Calculated properties

GGA-PBE predicts that a (0 0 1) slab of Ni3Ga2Sn2 (space group C2/m, No. 12) (9.8-Å-thick slab) has a vacuum work function of 4.23 eV.
GGA-PBEsol gives the (11-20) surface of wurtzite InN (space group P63mc) (3.5 Å film) a VBM depth below vacuum of 5.50 eV.
PET-OMat-S (machine-learned potential) gives the (100) surface of WMo (space group Cmmm) (6.3 Å film) an E_surf of 3.49 J m-2.
PBE+D3(BJ) predicts that a (1 0 0) slab of InAl2P3 (space group Cmc21, No. 36) (6.0-Å-thick slab) has a CBM depth below vacuum of 4.48 eV.
GGA-PBE predicts that a (1 0 0) slab of alpha-cristobalite-like carbon dioxide (6.0-Å-thick slab) has a VBM depth below vacuum of 8.63 eV.
LDA gives V_Se^{0} (next to 6 Sb) in BiSb3Se3Te3 (space group Cm, No. 8) (vs. pure elements, 30 atoms/cell) (remark: doubtful: it includes the strain energy of another functional's geometry) a formation energy of 2.13 eV.
SevenNet-l3i5 (machine-learned potential) predicts that the (11-20) surface of NiZnGaBi (space group P3m1) (4.1 Å film) has an E_surf of 0.43 J m-2.
PBE+D3 gives BaSrF2Cl2 (space group Imma, No. 74) an electron effective mass of 0.58 m₀.
LDA gives a (11-20) slab of TlPb (space group R-3m, No. 166) (6.9-Å-thick slab) a mean nearest-neighbour distance of 3.191 Å, a film thickness measured between the outermost atomic centers of 4.736 Å and a shortest interatomic contact of 3.142 Å.
PBE+D3(BJ) gives a sheet of MoSSe (space group P-3m1) (4 layers) a mean nearest-neighbour distance of 2.445 Å, a thickness between the outermost atoms of 22.02 Å and a mean interlayer distance of 6.276 Å.
GFN1-xTB (tight binding) gives Bi substituting for Si (site 3 of 3) in 6H-SiC (space group P63mc) (1 in 24) a calculated largest gap near EF of 2.210 eV and a calculated E_gap (HOMO-LUMO) of 0.000 eV. Experimentally, undoped SiC (6H, P63mc) has a band gap of 3.02 eV (298 K).
LDA gives Cd2ZnS3 (space group F222, No. 22) a volume of 22.0 Å3/atom.